crystal; symmetry; case; theory; static relative permittivity
Rb₂SeCl₄I₂; I4/mmm; -; DFT-r2SCAN; 11.3
scandium aluminum nitride ScAl₅N₆; P4̄m2; -; DFT-PBEsol; 9.5
Li3TaS3Te; R3m; -; DFT-PBEsol; 4.4
SiN₂; Pa3̄; uniaxial strain ε = -1% along [111]; N12; 11.0
Rb₂PdF₂Br₂; Pmm2; -; DFT-r2SCAN; 5.4
Al₅P₂AsN₂; I4̄m2; at 6 GPa; DFT-r2SCAN; 11.0
potassium silver fluoride K₂AgF₃; Immm; -; DFT-PBEsol; 10.7
alpha-PbBiVO₅; -; uniaxial [001] strain of -1.5%, laterally clamped; DFT-r2SCAN; 23.6